Relaxed structures from a DFT study of a neutral Ca atom on Ga's site in H-covered GaN(0001)

They can include metastable forms and reference structures, such as a clean host or a free molecule. Learned potentials proposed many of the starting structures, and made any amorphous part.

A slab (B3CaF9Ga59H18N60, net moment 1 μB), relaxed in r2SCAN+rVV10 with the first 45 atoms held:
150
Lattice="11.0051 0 0 -5.5026 9.5307 0 0 0 27.5" pbc="T T F"
F 0.544 0.077 6
F 2.546 1.078 6
F 7.915 2.021 6
F 6.047 3.254 6
F 8.049 4.255 6
F 2.412 5.198 6
F 0.545 6.431 6
F 2.546 7.432 6
F -3.091 8.375 6
B 1.834 0 6.457
B 7.337 3.177 6.457
B 1.834 6.354 6.457
H 7.337 0 6.987
H -0.917 1.588 6.987
H 4.586 1.588 6.987
H 1.834 3.177 6.987
H -0.917 4.765 6.987
H 4.585 4.765 6.987
H -3.668 6.354 6.987
H -0.917 7.942 6.987
H 4.585 7.942 6.987
N 1.834 0 7.997
N 7.337 0 7.997
N -0.917 1.588 7.997
N 4.586 1.588 7.997
N 1.834 3.177 7.997
N 7.337 3.177 7.997
N -0.917 4.765 7.997
N 4.585 4.765 7.997
N -3.668 6.354 7.997
N 1.834 6.354 7.997
N -0.917 7.942 7.997
N 4.585 7.942 7.997
Ga 3.668 0 8.635
Ga 9.171 0 8.635
Ga 0.917 1.588 8.635
Ga 6.42 1.588 8.635
Ga -1.834 3.177 8.635
Ga 3.668 3.177 8.635
Ga 0.917 4.765 8.635
Ga 6.42 4.765 8.635
Ga -1.834 6.354 8.635
Ga 3.668 6.354 8.635
Ga -4.585 7.942 8.635
Ga 0.917 7.942 8.635
N 3.676 0.001 10.577
N 9.171 0 10.57
N 0.913 1.594 10.578
N 6.416 1.585 10.579
N -1.829 3.177 10.577
N 3.67 3.177 10.57
N 0.914 4.76 10.578
N 6.415 4.769 10.579
N -1.834 6.354 10.57
N 3.676 6.354 10.577
N 0.913 7.948 10.578
N 6.416 7.937 10.578
Ga 1.836 0 11.213
Ga 7.335 0.002 11.226
Ga -0.918 1.592 11.229
Ga 4.586 1.587 11.232
Ga 1.835 3.177 11.227
Ga 7.338 3.177 11.219
Ga -0.917 4.762 11.229
Ga 4.585 4.767 11.232
Ga 1.836 6.354 11.213
Ga 7.335 6.352 11.225
Ga -0.917 7.945 11.23
Ga 4.585 7.94 11.23
N 7.337 0.004 13.163
N 4.583 1.588 13.173
N 10.085 1.591 13.17
N 1.838 3.177 13.165
N 7.339 3.177 13.171
N -0.92 4.762 13.17
N 4.583 4.766 13.174
N 7.337 6.35 13.163
N 1.839 6.356 13.161
N -0.919 7.942 13.171
N 4.582 7.943 13.172
N -3.664 9.529 13.161
Ga 3.668 0.001 13.826
Ga 9.166 0.004 13.813
Ga 0.919 1.589 13.804
Ga 6.418 1.587 13.816
Ga -1.834 3.177 13.829
Ga 3.668 3.177 13.825
Ga 0.92 4.765 13.804
Ga 6.418 4.766 13.817
Ga -1.838 6.351 13.809
Ga 3.669 6.353 13.826
Ga -4.583 7.939 13.801
Ga 0.921 7.946 13.804
N 0.919 1.587 15.739
N 0.919 4.769 15.739
N -1.84 6.346 15.747
N 6.422 7.931 15.739
N 0.922 7.955 15.742
N 9.163 0.009 15.751
N 6.417 1.584 15.756
N -1.828 3.177 15.794
N 3.668 3.176 15.76
N 6.419 4.768 15.758
N 3.671 6.358 15.784
N -1.833 9.526 15.782
Ga 7.335 0.005 16.443
Ga -0.895 1.563 16.401
Ga 4.593 1.615 16.434
Ga 1.836 3.178 16.441
Ga 7.308 3.174 16.389
Ga 4.593 4.738 16.433
Ga -0.895 4.792 16.398
Ga 1.807 6.36 16.378
Ga 7.337 6.352 16.435
Ga -0.899 7.908 16.381
Ga 4.602 7.976 16.383
Ga -3.697 9.525 16.374
N 1.746 3.18 18.311
N 1.811 6.372 18.335
N -0.896 7.88 18.34
N 4.605 8.004 18.343
N -3.692 9.514 18.331
N 4.626 1.526 18.369
N 10.096 1.56 18.379
N 7.322 3.165 18.355
N -0.914 4.795 18.374
N 4.62 4.823 18.378
N -3.648 6.372 18.356
N 1.849 9.523 18.364
Ga -1.827 3.178 18.63
Ga 3.675 6.399 18.596
Ga -1.827 9.486 18.586
Ga 0.941 1.609 19.043
Ga 0.935 4.746 19.043
Ga 9.149 0.001 19.12
Ga 6.428 1.548 19.081
Ga 6.437 4.803 19.076
Ga -1.855 6.354 19.119
Ga 6.427 7.927 19.096
Ga 0.925 7.96 19.096
Ca 3.617 3.171 19.622
H 1.167 1.622 20.608
H 6.331 1.67 20.645
H 1.128 4.738 20.61
H 0.904 7.935 20.649
H -4.594 7.957 20.649
H 9.176 0.001 20.672
H -1.825 6.364 20.671
H 4.295 4.504 21.813
H 3.563 4.468 21.977

A slab (B3CaF9Ga59H18N60, net moment 1 μB), relaxed in r2SCAN+rVV10 with the first 45 atoms held:
150
Lattice="11.0051 0 0 -5.5026 9.5307 0 0 0 27.5" pbc="T T F"
F 0.544 0.077 6
F 2.546 1.078 6
F 7.915 2.021 6
F 6.047 3.254 6
F 8.049 4.255 6
F 2.412 5.198 6
F 0.545 6.431 6
F 2.546 7.432 6
F -3.091 8.375 6
B 1.834 0 6.457
B 7.337 3.177 6.457
B 1.834 6.354 6.457
H 7.337 0 6.987
H -0.917 1.588 6.987
H 4.586 1.588 6.987
H 1.834 3.177 6.987
H -0.917 4.765 6.987
H 4.585 4.765 6.987
H -3.668 6.354 6.987
H -0.917 7.942 6.987
H 4.585 7.942 6.987
N 1.834 0 7.997
N 7.337 0 7.997
N -0.917 1.588 7.997
N 4.586 1.588 7.997
N 1.834 3.177 7.997
N 7.337 3.177 7.997
N -0.917 4.765 7.997
N 4.585 4.765 7.997
N -3.668 6.354 7.997
N 1.834 6.354 7.997
N -0.917 7.942 7.997
N 4.585 7.942 7.997
Ga 3.668 0 8.635
Ga 9.171 0 8.635
Ga 0.917 1.588 8.635
Ga 6.42 1.588 8.635
Ga -1.834 3.177 8.635
Ga 3.668 3.177 8.635
Ga 0.917 4.765 8.635
Ga 6.42 4.765 8.635
Ga -1.834 6.354 8.635
Ga 3.668 6.354 8.635
Ga -4.585 7.942 8.635
Ga 0.917 7.942 8.635
N 3.675 0 10.575
N 9.173 0 10.572
N 0.913 1.595 10.577
N 6.417 1.583 10.577
N -1.828 3.177 10.578
N 3.669 3.178 10.569
N 0.913 4.761 10.58
N 6.415 4.769 10.58
N -1.834 6.353 10.569
N 3.675 6.354 10.578
N 0.914 7.947 10.577
N 6.416 7.936 10.577
Ga 1.835 0 11.21
Ga 7.335 0 11.227
Ga -0.917 1.592 11.232
Ga 4.586 1.587 11.227
Ga 1.833 3.177 11.227
Ga 7.338 3.176 11.216
Ga -0.918 4.763 11.232
Ga 4.584 4.768 11.232
Ga 1.836 6.355 11.216
Ga 7.335 6.353 11.227
Ga -0.917 7.944 11.227
Ga 4.586 7.939 11.232
N 1.836 0 13.155
N 7.338 0 13.166
N -0.918 1.591 13.176
N 4.584 1.588 13.163
N 1.836 3.177 13.165
N 7.34 3.175 13.167
N -0.921 4.764 13.176
N 4.582 4.766 13.176
N -3.667 6.353 13.165
N 1.837 6.356 13.167
N -0.919 7.942 13.163
N 4.584 7.94 13.176
Ga 3.667 0 13.817
Ga 9.169 0 13.812
Ga 0.924 1.586 13.811
Ga 6.416 1.586 13.813
Ga 3.667 3.171 13.817
Ga 9.169 3.177 13.829
Ga 0.919 4.765 13.807
Ga 6.422 4.766 13.807
Ga -1.835 6.36 13.818
Ga 3.667 6.354 13.829
Ga -4.578 7.945 13.811
Ga 0.913 7.945 13.814
N 0.928 1.589 15.747
N 6.414 1.579 15.749
N 0.916 4.768 15.749
N 6.419 4.763 15.749
N -4.574 7.942 15.747
N 0.911 7.952 15.749
N 3.669 0 15.75
N 9.173 0 15.753
N -1.835 3.177 15.796
N 3.663 3.168 15.751
N -1.839 6.364 15.751
N 3.668 6.354 15.796
Ga 1.851 0 16.438
Ga 7.337 0 16.423
Ga -0.889 1.56 16.391
Ga 4.577 1.574 16.447
Ga 1.834 3.179 16.421
Ga 7.298 3.167 16.392
Ga 4.597 4.727 16.391
Ga -0.906 4.804 16.392
Ga -3.668 6.352 16.422
Ga 1.796 6.364 16.392
Ga -0.926 7.957 16.449
Ga 4.615 7.97 16.391
N 1.749 0 18.324
N 7.354 -0.001 18.338
N 4.621 1.656 18.333
N 1.826 3.193 18.337
N 7.33 6.337 18.337
N -0.882 7.877 18.335
N 10.097 1.569 18.364
N 7.317 3.177 18.364
N -0.906 4.78 18.363
N 4.6 4.75 18.363
N 1.817 6.351 18.364
N 4.598 7.96 18.364
Ga 9.171 3.175 18.626
Ga 3.669 6.352 18.626
Ga 0.941 1.599 19.06
Ga 6.412 1.563 19.06
Ga 3.653 3.161 19.06
Ga 0.928 4.744 19.11
Ga 6.433 4.784 19.111
Ga -1.849 6.368 19.061
Ga -4.56 7.929 19.06
Ga 0.909 7.963 19.06
Ga 3.645 9.528 19.111
Ca 3.671 0 19.703
H 6.319 1.479 20.624
H 1.066 1.551 20.622
H 3.624 3.045 20.624
H -1.877 6.484 20.625
H -4.433 7.981 20.623
H 0.82 8.046 20.624
H 0.913 4.771 20.661
H 6.417 4.759 20.661
H 3.678 9.528 20.661

A slab (B3CaF9Ga59H18N60, net moment 1 μB), relaxed in r2SCAN+rVV10 with the first 45 atoms held:
150
Lattice="11.0051 0 0 -5.5026 9.5307 0 0 0 27.5" pbc="T T F"
F 0.544 0.077 6
F 2.546 1.078 6
F 7.915 2.021 6
F 6.047 3.254 6
F 8.049 4.255 6
F 2.412 5.198 6
F 0.545 6.431 6
F 2.546 7.432 6
F -3.091 8.375 6
B 1.834 0 6.457
B 7.337 3.177 6.457
B 1.834 6.354 6.457
H 7.337 0 6.987
H -0.917 1.588 6.987
H 4.586 1.588 6.987
H 1.834 3.177 6.987
H -0.917 4.765 6.987
H 4.585 4.765 6.987
H -3.668 6.354 6.987
H -0.917 7.942 6.987
H 4.585 7.942 6.987
N 1.834 0 7.997
N 7.337 0 7.997
N -0.917 1.588 7.997
N 4.586 1.588 7.997
N 1.834 3.177 7.997
N 7.337 3.177 7.997
N -0.917 4.765 7.997
N 4.585 4.765 7.997
N -3.668 6.354 7.997
N 1.834 6.354 7.997
N -0.917 7.942 7.997
N 4.585 7.942 7.997
Ga 3.668 0 8.635
Ga 9.171 0 8.635
Ga 0.917 1.588 8.635
Ga 6.42 1.588 8.635
Ga -1.834 3.177 8.635
Ga 3.668 3.177 8.635
Ga 0.917 4.765 8.635
Ga 6.42 4.765 8.635
Ga -1.834 6.354 8.635
Ga 3.668 6.354 8.635
Ga -4.585 7.942 8.635
Ga 0.917 7.942 8.635
N 3.676 0.002 10.58
N 9.174 0 10.569
N 0.911 1.591 10.575
N 6.416 1.582 10.581
N -1.823 3.177 10.577
N 3.668 3.176 10.573
N 0.912 4.763 10.577
N 6.417 4.774 10.574
N -1.834 6.354 10.57
N 3.672 6.357 10.577
N 0.912 7.944 10.575
N 6.416 7.937 10.578
Ga 1.835 0.001 11.217
Ga -0.916 1.59 11.236
Ga 4.585 1.586 11.246
Ga 1.826 3.175 11.222
Ga 7.341 3.181 11.205
Ga -0.917 4.765 11.233
Ga 4.586 4.772 11.224
Ga -3.669 6.356 11.23
Ga 1.834 6.354 11.22
Ga -0.917 7.944 11.233
Ga 4.587 7.94 11.233
Ga 1.835 9.523 11.22
N 7.348 3.189 13.147
N 1.83 0 13.161
N 4.585 1.59 13.197
N 10.085 1.586 13.181
N 1.816 3.173 13.153
N -0.92 4.766 13.175
N 4.588 4.779 13.158
N -3.666 6.357 13.17
N 1.834 6.351 13.173
N -0.917 7.938 13.17
N 4.585 7.941 13.175
N 1.843 9.511 13.151
Ga 0.922 1.585 13.825
Ga 6.451 1.583 13.793
Ga -1.833 3.177 13.826
Ga 3.648 3.199 13.809
Ga 0.916 4.761 13.82
Ga 6.42 4.765 13.804
Ga -1.836 6.356 13.825
Ga 3.665 6.356 13.828
Ga -4.582 7.944 13.821
Ga 0.913 7.943 13.824
Ga 3.664 9.526 13.823
Ga -1.844 9.517 13.855
N 6.663 1.576 15.671
N 3.544 3.363 15.685
N 0.928 1.585 15.771
N -1.797 3.182 15.788
N 0.888 4.782 15.762
N 6.415 4.761 15.75
N -1.851 6.33 15.763
N 3.652 6.39 15.788
N 6.404 7.919 15.76
N 0.906 7.951 15.771
N -1.908 9.406 15.758
N 3.697 9.516 15.764
Ga -0.893 1.558 16.409
Ga 7.352 3.186 16.388
Ga -0.911 4.794 16.42
Ga 4.578 4.779 16.388
Ga 7.33 6.347 16.446
Ga 1.794 6.358 16.409
Ga -0.935 7.911 16.427
Ga 4.605 7.959 16.42
Ga -3.688 9.502 16.428
Ga 1.812 3.202 16.457
Ga 1.869 9.519 16.458
Ca 4.653 1.679 16.637
N 10.083 1.546 18.371
N 7.28 3.145 18.356
N 1.831 3.155 18.384
N 4.583 4.704 18.355
N -0.931 4.759 18.373
N 1.794 6.331 18.372
N 7.319 6.33 18.357
N -0.929 7.903 18.39
N 4.581 7.931 18.373
N -3.703 9.503 18.391
N 1.809 9.521 18.382
Ga 9.142 3.148 18.65
Ga 3.653 6.317 18.651
Ga -1.865 9.485 18.868
N 4.558 1.551 18.956
Ga 0.915 1.584 19.13
Ga 0.904 4.721 19.134
Ga 6.413 4.76 19.108
Ga -1.88 6.325 19.13
Ga 0.909 7.941 19.13
Ga 6.412 7.891 19.131
Ga 3.632 9.5 19.132
Ga 6.478 1.542 19.307
Ga 3.591 3.21 19.306
H 0.905 1.573 20.68
H 6.396 4.725 20.656
H 0.848 4.767 20.677
H -1.871 6.326 20.678
H 0.904 7.933 20.679
H 6.407 7.898 20.678
H 3.694 9.477 20.676
H 6.893 1.631 20.797
H 3.463 3.625 20.792

A slab (B3CaF9Ga59H18N60, net moment 1 μB), relaxed in r2SCAN+rVV10 with the first 45 atoms held:
150
Lattice="11.0051 0 0 -5.5026 9.5307 0 0 0 27.5" pbc="T T F"
F 0.544 0.077 6
F 2.546 1.078 6
F 7.915 2.021 6
F 6.047 3.254 6
F 8.049 4.255 6
F 2.412 5.198 6
F 0.545 6.431 6
F 2.546 7.432 6
F -3.091 8.375 6
B 1.834 0 6.457
B 7.337 3.177 6.457
B 1.834 6.354 6.457
H 7.337 0 6.987
H -0.917 1.588 6.987
H 4.586 1.588 6.987
H 1.834 3.177 6.987
H -0.917 4.765 6.987
H 4.585 4.765 6.987
H -3.668 6.354 6.987
H -0.917 7.942 6.987
H 4.585 7.942 6.987
N 1.834 0 7.997
N 7.337 0 7.997
N -0.917 1.588 7.997
N 4.586 1.588 7.997
N 1.834 3.177 7.997
N 7.337 3.177 7.997
N -0.917 4.765 7.997
N 4.585 4.765 7.997
N -3.668 6.354 7.997
N 1.834 6.354 7.997
N -0.917 7.942 7.997
N 4.585 7.942 7.997
Ga 3.668 0 8.635
Ga 9.171 0 8.635
Ga 0.917 1.588 8.635
Ga 6.42 1.588 8.635
Ga -1.834 3.177 8.635
Ga 3.668 3.177 8.635
Ga 0.917 4.765 8.635
Ga 6.42 4.765 8.635
Ga -1.834 6.354 8.635
Ga 3.668 6.354 8.635
Ga -4.585 7.942 8.635
Ga 0.917 7.942 8.635
N 0.914 1.594 10.581
N 6.418 1.584 10.578
N -1.829 3.177 10.575
N 3.668 3.177 10.572
N 0.914 4.76 10.581
N 6.417 4.769 10.578
N -1.833 6.356 10.57
N 3.676 6.356 10.575
N 0.912 7.948 10.578
N 6.415 7.936 10.578
N -1.827 9.529 10.575
N 3.669 9.529 10.57
Ga 7.335 0 11.225
Ga -0.919 1.592 11.228
Ga 4.586 1.584 11.228
Ga 1.833 3.177 11.241
Ga 7.339 3.177 11.216
Ga -0.919 4.762 11.228
Ga 4.586 4.77 11.228
Ga 1.837 6.355 11.211
Ga 7.335 6.354 11.225
Ga -0.917 7.945 11.233
Ga 4.585 7.939 11.233
Ga -3.665 9.529 11.211
N 7.338 0 13.162
N 4.588 1.578 13.165
N 10.075 1.59 13.165
N 1.835 3.177 13.185
N 7.339 3.177 13.171
N -0.93 4.763 13.165
N 4.588 4.776 13.165
N -3.667 6.354 13.162
N 1.843 6.363 13.156
N -0.919 7.943 13.179
N 4.584 7.941 13.179
N -3.659 9.522 13.156
Ga 3.665 0.003 13.827
Ga 9.166 0.001 13.811
Ga 0.911 1.575 13.814
Ga 6.422 1.585 13.807
Ga -1.832 3.177 13.826
Ga 3.682 3.177 13.82
Ga 0.911 4.779 13.814
Ga 6.422 4.769 13.807
Ga -1.839 6.353 13.811
Ga 3.665 6.35 13.827
Ga -4.581 7.94 13.807
Ga 0.922 7.944 13.807
N 0.836 1.447 15.706
N 3.831 3.177 15.71
N 0.836 4.907 15.706
N 3.665 0.007 15.806
N 6.456 1.574 15.752
N -1.826 3.177 15.806
N 6.456 4.78 15.752
N 3.665 6.347 15.806
N -1.864 6.377 15.755
N 6.415 7.904 15.752
N 0.913 7.98 15.752
N 3.638 9.507 15.755
Ga 7.337 0 16.435
Ga 10.088 1.529 16.381
Ga 4.638 1.617 16.382
Ga 7.313 3.177 16.383
Ga 4.638 4.737 16.382
Ga -0.917 4.824 16.381
Ga -3.668 6.354 16.435
Ga 1.784 6.384 16.382
Ga -0.904 7.922 16.382
Ga 4.598 7.963 16.382
Ga -3.719 9.5 16.382
Ca 1.833 3.177 16.696
N 1.804 0.011 18.379
N 7.337 0 18.353
N -0.891 1.567 18.378
N 4.592 1.621 18.379
N 7.316 3.177 18.353
N 4.592 4.733 18.379
N -0.891 4.786 18.378
N 1.804 6.343 18.379
N -3.668 6.354 18.353
N -0.905 7.924 18.353
N 4.597 7.961 18.353
Ga 3.668 0.002 18.618
Ga -1.831 3.177 18.617
Ga 3.668 6.352 18.618
N 1.835 3.177 19.005
Ga 6.452 1.565 19.112
Ga 6.452 4.789 19.112
Ga -1.869 6.369 19.111
Ga 6.425 7.904 19.112
Ga 0.922 7.981 19.112
Ga 3.634 9.515 19.111
Ga 0.859 1.487 19.279
Ga 3.787 3.177 19.279
Ga 0.859 4.867 19.279
H 6.436 1.594 20.661
H 6.436 4.759 20.661
H -1.835 6.37 20.66
H 6.408 7.932 20.66
H 0.905 7.952 20.661
H 3.667 9.515 20.66
H 0.76 1.314 20.816
H 3.986 3.176 20.815
H 0.76 5.039 20.816

A slab (B3CaF9Ga59H18N60, net moment 1 μB), relaxed in r2SCAN+rVV10 with the first 45 atoms held:
150
Lattice="11.0051 0 0 -5.5026 9.5307 0 0 0 27.5" pbc="T T F"
F 0.544 0.077 6
F 2.546 1.078 6
F 7.915 2.021 6
F 6.047 3.254 6
F 8.049 4.255 6
F 2.412 5.198 6
F 0.545 6.431 6
F 2.546 7.432 6
F -3.091 8.375 6
B 1.834 0 6.457
B 7.337 3.177 6.457
B 1.834 6.354 6.457
H 7.337 0 6.987
H -0.917 1.588 6.987
H 4.586 1.588 6.987
H 1.834 3.177 6.987
H -0.917 4.765 6.987
H 4.585 4.765 6.987
H -3.668 6.354 6.987
H -0.917 7.942 6.987
H 4.585 7.942 6.987
N 1.834 0 7.997
N 7.337 0 7.997
N -0.917 1.588 7.997
N 4.586 1.588 7.997
N 1.834 3.177 7.997
N 7.337 3.177 7.997
N -0.917 4.765 7.997
N 4.585 4.765 7.997
N -3.668 6.354 7.997
N 1.834 6.354 7.997
N -0.917 7.942 7.997
N 4.585 7.942 7.997
Ga 3.668 0 8.635
Ga 9.171 0 8.635
Ga 0.917 1.588 8.635
Ga 6.42 1.588 8.635
Ga -1.834 3.177 8.635
Ga 3.668 3.177 8.635
Ga 0.917 4.765 8.635
Ga 6.42 4.765 8.635
Ga -1.834 6.354 8.635
Ga 3.668 6.354 8.635
Ga -4.585 7.942 8.635
Ga 0.917 7.942 8.635
N 9.172 0 10.571
N 0.903 1.577 10.568
N 6.434 1.582 10.568
N -1.825 3.177 10.584
N 3.669 3.179 10.6
N 0.902 4.777 10.567
N 6.435 4.772 10.568
N -1.833 6.354 10.571
N 3.668 6.372 10.567
N 0.912 7.949 10.585
N 6.416 7.936 10.584
N -1.835 9.515 10.567
Ga 1.837 0.001 11.222
Ga 4.606 1.553 11.226
Ga 10.084 1.589 11.239
Ga 1.793 3.178 11.215
Ga 7.338 3.177 11.221
Ga -0.921 4.766 11.239
Ga 4.606 4.803 11.22
Ga -3.665 6.357 11.235
Ga 1.836 6.354 11.22
Ga -0.917 7.941 11.24
Ga 4.587 7.946 11.239
Ga 1.837 9.529 11.235
N 4.701 1.38 13.109
N 1.583 3.174 13.093
N 4.712 4.987 13.104
N 1.843 0.007 13.182
N 10.045 1.578 13.186
N 7.329 3.175 13.182
N -0.965 4.774 13.186
N 1.842 6.343 13.182
N -3.636 6.385 13.177
N -0.908 7.901 13.186
N 4.597 7.984 13.185
N 1.868 9.497 13.178
Ga 6.444 1.545 13.815
Ga 0.875 1.581 13.817
Ga 9.159 3.174 13.837
Ga 0.87 4.765 13.815
Ga 6.452 4.801 13.818
Ga -1.837 6.352 13.84
Ga 3.685 6.397 13.834
Ga -4.577 7.948 13.822
Ga 0.923 7.933 13.821
Ga -1.816 9.491 13.833
Ga 3.664 9.529 13.84
Ca 3.659 3.185 13.852
N 0.92 1.593 15.776
N 6.425 1.579 15.774
N -1.834 3.175 15.807
N 0.92 4.757 15.775
N 6.426 4.772 15.775
N -1.836 6.353 15.781
N 3.675 6.354 15.813
N -4.578 7.94 15.771
N 0.925 7.942 15.77
N -1.827 9.529 15.813
N 3.666 9.529 15.781
N 3.667 3.177 16.095
Ga 1.813 0.001 16.42
Ga 10.101 1.562 16.421
Ga 7.307 3.175 16.416
Ga -0.904 4.79 16.421
Ga 1.812 6.35 16.419
Ga -0.897 7.915 16.422
Ga 4.606 7.969 16.423
Ga 4.625 1.582 16.484
Ga 1.799 3.176 16.521
Ga 4.625 4.77 16.487
Ga -3.663 6.358 16.466
Ga 1.839 9.525 16.465
N 1.81 0 18.386
N 10.099 1.567 18.384
N 1.816 3.176 18.443
N 7.31 3.176 18.381
N -0.906 4.785 18.384
N -3.664 6.356 18.379
N 1.811 6.351 18.385
N -0.901 7.914 18.382
N 4.601 7.968 18.382
N 1.838 9.527 18.379
N 4.612 1.585 18.455
N 4.612 4.768 18.457
Ga 9.169 3.175 18.654
Ga 3.664 6.37 18.69
Ga -1.838 9.512 18.689
Ga -1.857 6.352 19.138
Ga 6.433 7.917 19.138
Ga 0.93 7.964 19.138
Ga 3.645 9.529 19.137
Ga 0.916 1.591 19.16
Ga 6.456 1.56 19.163
Ga 3.648 3.175 19.159
Ga 0.916 4.759 19.16
Ga 6.457 4.791 19.164
H 0.891 1.544 20.707
H 6.496 1.593 20.709
H 3.67 3.176 20.71
H 0.892 4.809 20.707
H 6.497 4.758 20.71
H -1.827 6.357 20.685
H 0.917 7.943 20.685
H 6.418 7.938 20.686
H 3.674 9.525 20.685

A slab (B3CaF9Ga59H18N60), relaxed in r2SCAN+rVV10 with the first 45 atoms held:
150
Lattice="11.0051 0 0 -5.5026 9.5307 0 0 0 27.5" pbc="T T F"
F 0.544 0.077 6
F 2.546 1.078 6
F 7.915 2.021 6
F 6.047 3.254 6
F 8.049 4.255 6
F 2.412 5.198 6
F 0.545 6.431 6
F 2.546 7.432 6
F -3.091 8.375 6
B 1.834 0 6.457
B 7.337 3.177 6.457
B 1.834 6.354 6.457
H 7.337 0 6.987
H -0.917 1.588 6.987
H 4.586 1.588 6.987
H 1.834 3.177 6.987
H -0.917 4.765 6.987
H 4.585 4.765 6.987
H -3.668 6.354 6.987
H -0.917 7.942 6.987
H 4.585 7.942 6.987
N 1.834 0 7.997
N 7.337 0 7.997
N -0.917 1.588 7.997
N 4.586 1.588 7.997
N 1.834 3.177 7.997
N 7.337 3.177 7.997
N -0.917 4.765 7.997
N 4.585 4.765 7.997
N -3.668 6.354 7.997
N 1.834 6.354 7.997
N -0.917 7.942 7.997
N 4.585 7.942 7.997
Ga 3.668 0 8.635
Ga 9.171 0 8.635
Ga 0.917 1.588 8.635
Ga 6.42 1.588 8.635
Ga -1.834 3.177 8.635
Ga 3.668 3.177 8.635
Ga 0.917 4.765 8.635
Ga 6.42 4.765 8.635
Ga -1.834 6.354 8.635
Ga 3.668 6.354 8.635
Ga -4.585 7.942 8.635
Ga 0.917 7.942 8.635
N 3.676 0.002 10.596
N 9.175 0.001 10.575
N 0.905 1.607 10.569
N 6.432 1.585 10.569
N -1.827 3.178 10.578
N 3.663 3.192 10.561
N 0.913 4.764 10.583
N 6.415 4.77 10.583
N -1.84 6.342 10.561
N 3.676 6.355 10.578
N 0.929 7.947 10.569
N 6.409 7.925 10.569
Ga 1.81 0.002 11.217
Ga 7.335 0.001 11.231
Ga -0.919 1.594 11.238
Ga 4.6 1.611 11.23
Ga 1.834 3.177 11.231
Ga 7.341 3.18 11.221
Ga -0.916 4.763 11.238
Ga 4.586 4.772 11.238
Ga -3.668 6.357 11.232
Ga 1.839 6.354 11.222
Ga -0.903 7.924 11.234
Ga 4.585 7.94 11.238
N 4.692 1.775 13.112
N -0.816 7.761 13.115
N -3.877 9.529 13.104
N 10.043 1.599 13.184
N 1.839 3.168 13.179
N 7.366 3.206 13.175
N -0.909 4.726 13.184
N 4.596 4.805 13.184
N 1.867 6.321 13.175
N -3.663 6.36 13.179
N 4.546 7.931 13.183
N 1.826 9.529 13.179
Ga 0.876 1.584 13.809
Ga 6.442 1.619 13.813
Ga 3.683 3.21 13.817
Ga 9.168 3.174 13.847
Ga 0.922 4.752 13.821
Ga 6.426 4.773 13.822
Ga -1.819 6.319 13.817
Ga 3.665 6.351 13.847
Ga 0.936 7.903 13.809
Ga 6.383 7.939 13.812
Ga 3.654 9.527 13.826
Ca 3.666 0.002 14.005
N 9.162 0 15.772
N 0.918 1.592 15.767
N 6.424 1.589 15.769
N -1.833 3.178 15.808
N 3.667 3.18 15.772
N 0.923 4.757 15.769
N 6.426 4.775 15.769
N -1.836 6.352 15.772
N 3.669 6.355 15.808
N -4.585 7.94 15.769
N 0.921 7.944 15.767
N 3.67 0.001 16.308
Ga 10.098 1.566 16.421
Ga 7.313 3.184 16.423
Ga 4.604 4.749 16.422
Ga -0.899 4.786 16.423
Ga 1.811 6.351 16.422
Ga 4.596 7.968 16.423
Ga 1.733 0.002 16.517
Ga 7.331 0.002 16.469
Ga 4.639 1.679 16.518
Ga 1.839 3.173 16.469
Ga -3.664 6.362 16.47
Ga -0.864 7.856 16.516
N 7.327 0 18.384
N 10.094 1.568 18.379
N 1.84 3.168 18.384
N 7.316 3.183 18.38
N -0.902 4.78 18.38
N 4.602 4.751 18.38
N 1.814 6.348 18.379
N -3.662 6.364 18.385
N 4.592 7.962 18.38
N 1.75 0.001 18.467
N 4.629 1.663 18.469
N -0.873 7.869 18.467
Ga -1.834 9.529 18.473
Ga 9.17 3.174 18.661
Ga 3.668 6.352 18.661
Ga 0.929 4.736 19.138
Ga 6.433 4.788 19.139
Ga 3.638 9.526 19.137
Ga 0.912 1.614 19.187
Ga 6.445 1.572 19.187
Ga 3.643 3.19 19.186
Ga -1.859 6.333 19.186
Ga 6.415 7.909 19.186
Ga 0.943 7.95 19.187
H 9.188 0 20.682
H 6.542 1.602 20.729
H 0.844 1.688 20.73
H 3.62 3.29 20.729
H 0.909 4.779 20.683
H 6.413 4.751 20.684
H -1.88 6.245 20.729
H 6.349 7.847 20.729
H 1.04 7.929 20.729
